Li$_{2}$GeBr$_{4}$ [Fdd2, orthorhombic]
functional: r²SCAN+rVV10
electron density of states mass: 0.99 m_e
effective density of conduction states at 300 K: 2.5e+19 per cm³
distance to the next conduction band: 0.05 eV
hole mass: 1.3 m_e
hole density of states mass: 2.0 m_e
effective density of valence states at 300 K: 7e+19 per cm³